Computed values

r2SCAN+rVV10 predicts that the ligand transfer F* + SnCl4 → Cl* + SnFCl3, which hands Cl to a top Si atom (originally bonded to 3 O and 1 F) on α-cristobalite SiO2(101) with 4.9 F atoms per nm² (in-plane supercell area: 1.63 nm2) has a Cl-Si distance of the newly formed bond in the product of 2.01 Å.